Task: estimate the r2SCAN+rVV10 result for trigonal InSb4Te7 (#164).
Answer: modulus of rigidity (G) 16.9 GPa, E 43.4 GPa, Poisson ratio (ν) 0.28, ρ 6.43 g/cm^3, bulk modulus B 31.8 GPa and AU 1.8

Task: estimate the r2SCAN+rVV10 result for TlIn5S6 (P21/m).
Answer: number of 6s electrons per thallium atom in filled states 1.9, occupied Tl 6s band center relative to the valence band maximum -4.30 eV, number of 6p electrons per thallium atom in filled states 0.9, number of 5s electrons per indium atom in filled states 1.0, occupied In 5s band center relative to the valence band maximum -5.67 eV and number of 5p electrons per indium atom in filled states 1.6